Simulation summary

| compound | case | method | remark | transition level above valence band of 4H-SiC (0/-1) [eV] |
|---|---|---|---|---|
| oxygen interstitial (O_i) in the vicinity of the SiO2–4H-SiC(11-20) interface | 0.6 Å from interface 1 in a-SiO2, bonded to 2 Si for q = +2 and to 2 Si for q = -2 | TASK | one site in one model; a metastable level in HSE06; its rebonding leaves an atom further out short of a bond; the defect moves or rebonds away from this site; its depth differs with its charge; the same calculation in HSE06 missed its lab check | 2.20 |